Calculated properties

Formula & Symmetry & Functional & Lightness (L*) & a* value & Colour coordinate b* & CIELAB chroma C* \\
\hline
La$_3$Ir$_3$Ga$_2$ & Cmcm, No. 63 & r²SCAN & 77 & -2 & 1 & 2 \\
Ru$_2$Zn$_3$ & P4$_1$32, No. 213 & r²SCAN & 80 & 1 & -2 & 2 \\
Y$_4$PtZn$_2$Al & R-3m, No. 166 & r²SCAN & 75 & 1 & -1 & 2 \\
ZrTi3As4 & P3m1 & r²SCAN & 73 & 2 & 3 & 4 \\